DFT results

DFT (r2SCAN) gives a G-phase Zr6Co7Al16(111) slab an E_surf of 2.00 J/m².
BEEF-vdW, on RPBE's structures gives the (01-11) surface of Nb2C [P-3m1] a ΔE_ads of H* (DFT, BEEF-vdW) of -1.33 eV, an E_ads of OH (BEEF-vdW) of -2.28 eV and a BEEF-vdW adsorption energy of H relative to that of OH of 0.96 eV.
r2SCAN+rVV10 predicts that Pb4SnTeS4 [R3m] has a B0 of 55 GPa.
r2SCAN+U gives Tl2Ni3F8 [C2/m] a ΔHf of -2.17 eV atom⁻¹.
DFT (r2SCAN) gives ordered Mg0.25Cd0.75O [P-43m, no. 215] a density of 5.88 g/cm³, a formation energy ΔEcp relative to the most competing phases of 109 meV/atom and an E_coh of 3.60 eV atom⁻¹.
r2SCAN+U gives BaMn3O6 [C2/m, no. 12] (remark: the magnetic order is undecided) a largest local moment of 3.34 μB, a net magnetization of 1.09 T, an abs((N_↑ − N_↓)/(N_↑ + N_↓)) at EF of 100 % and an energy of the lowest non-ferromagnetic order relative to the ferromagnetic state of 1 meV per magnetic atom.
DFT (r2SCAN) gives interstitial H in TaAl7 [Fm-3m] an interstitial hydrogen binding energy of -0.61 eV, a ΔV on adding one H atom of 3.7 Å3 and a ΔM_tot of the cell on adding one H atom of 0.00 μB.
DFT (r2SCAN) predicts that SmPt3Cu2 [P6/mmm, no. 191] has a density of 14.13 g/cm³, a formation energy ΔEcp relative to the most competing phases of 5 meV/atom and a Fermi-level density of states of 0.47 per eV per atom.
DFT (r2SCAN) gives an ordered Mg0.2Zn0.8O(11-20) slab [P3m1, no. 156] a ΔE_ads(H2O) at a metal/metalloid cation site of -1.56 eV, a ΔE_ads(NH3) at a metal/metalloid cation site of -1.50 eV and an adsorption energy difference (H2O minus NH3) at a metal or metalloid cation site of -0.07 eV.
hybrid DFT (HSE06) gives Cu2HgSnTe2Se2 [C2, no. 5] a theoretical VBM–CBM gap of 0.36 eV.
DFT (r2SCAN) predicts that NaCaYF6 [P3, no. 143] has a mean atomic volume of 12.1 Å^3/atom.
G0W0@r2SCAN (with r2SCAN's spin-orbit coupling added) gives bismuth niobate [Cmc2_1, no. 36] a theoretical Eg^dir (G0W0+SOC) of 4.16 eV and a theoretical Eg,dir − Eg (G0W0+SOC) of 0.59 eV.
DFT (r2SCAN) predicts that Mn3Al9Sn [P63/mmc] has a mean atomic volume of 15.6 Å^3/atom.
DFT (r2SCAN) predicts that Sc2Ni3 [Cmce, no. 64] has a mean atomic volume of 14.9 Å^3/atom.
hybrid DFT (HSE06) gives c-zirconium(IV) nitride a ΔHf of -1.63 eV atom⁻¹.
r2SCAN+rVV10 gives In2(CN2)3 [R-3c, no. 167] a mean atomic volume of 13.9 Å^3/atom.